Computed values

* bilayer of α-In2Se3-type In2Te3 (fourfold side down) in AbBcA AbBcA stacking, stacking notation starts at the bottom, capitals mark anions: r2SCAN+rVV10 (remark: not checked against measurements; rough, as the gap is nearly or fully closed; a layer's own planes slip at some shifts, so it may keep its form only by symmetry) E − E(AbBcA BcCaB) 114.44 meV per unit cell, van der Waals gap (distance between facing atomic planes) 4.224 Å, potential step (top vacuum minus bottom vacuum) -1866.0 mV